GaN(10-10), with one OH on each top Ga and one H on each top N, 0.99 nm² cell / r2SCAN+rVV10 / highest occupied level of the slab's upper half (relative to vacuum) -6.52 eV / lowest unoccupied level of the slab's upper half (relative to vacuum) -3.60 eV
Ge(110)-H surface with 8.8 nm⁻² of additional adsorbed H on top of one H per top Ge atom, 1.36 nm² slab cell / r2SCAN+rVV10 (remark: a rebuilt layer, which a real surface needn't reach; this method missed its lab check on level shifts) / highest occupied level of the slab's upper half (relative to vacuum) -5.15 eV / lowest unoccupied level of the slab's upper half (relative to vacuum) -3.28 eV
hydroxylated (111) surface of bixbyite Y2O3 with 3.1 bridging OH groups per nm², following adsorption of 4.1 HCl per nm², 1.94 nm² slab cell / HSE06//r2SCAN+rVV10 (remark: a rebuilt layer, which a real surface needn't reach) / highest occupied level of the slab's upper half (relative to vacuum) -6.87 eV / lowest unoccupied level of the slab's upper half (relative to vacuum) -1.49 eV
initially bare (110) surface of rutile GeO2 after exchanging 8.4 oxygen atoms per square nanometer for 2 fluorine atoms apiece, 1.07 nm² slab cell / HSE06//r2SCAN+rVV10 (remark: sensitive to the slab's thickness) / highest occupied level of the slab's upper half (relative to vacuum) -10.78 eV / lowest unoccupied level of the slab's upper half (relative to vacuum) -6.05 eV
initially unpassivated 4H-SiC(11-20) with 1.9 nm⁻² adsorbed Cl, 1.07 nm² slab cell / r2SCAN+rVV10 (remark: this method missed its lab check on level shifts) / highest occupied level of the slab's upper half (relative to vacuum) -5.89 eV / lowest unoccupied level of the slab's upper half (relative to vacuum) -5.03 eV
initially bare InP(110), after adsorbing 4.1 I per nm², 1.47 nm² cell / r2SCAN+rVV10 (remark: a rebuilt layer, which a real surface needn't reach; this method missed its lab check on level shifts) / highest occupied level of the slab's upper half (relative to vacuum) -5.73 eV / lowest unoccupied level of the slab's upper half (relative to vacuum) -4.78 eV
SrO-terminated tetragonal SrTiO3 (001), originally clean, after adsorbing 7.4 HCl per square nanometre, 1.21 nm² slab cell / r2SCAN+rVV10 (remark: a rebuilt layer, which a real surface needn't reach) / highest occupied level of the slab's upper half (relative to vacuum) -6.60 eV / lowest unoccupied level of the slab's upper half (relative to vacuum) -4.13 eV
initially bare diamond(100), with symmetric dimers (2×1), after adsorbing 11.9 HF per nm², 1.01 nm² cell / r2SCAN+rVV10 (remark: r2SCAN+rVV10's magnetism here may be an artefact; this method missed its lab check on level shifts) / highest occupied level of the slab's upper half (relative to vacuum) -7.19 eV / lowest unoccupied level of the slab's upper half (relative to vacuum) -1.77 eV
restructured bare (001) surface of monoclinic ZrO2 following uptake of 2.8 HBr per nm², 1.07 nm² slab cell / r2SCAN+rVV10 (remark: a rebuilt layer, which a real surface needn't reach) / highest occupied level of the slab's upper half (relative to vacuum) -7.35 eV / lowest unoccupied level of the slab's upper half (relative to vacuum) -3.56 eV
initially clean α-Al2O3(1-102) surface after adsorption of 1.6 HF molecules per nm², 1.22 nm² slab cell / r2SCAN+rVV10 / highest occupied level of the slab's upper half (relative to vacuum) -7.12 eV / lowest unoccupied level of the slab's upper half (relative to vacuum) -2.08 eV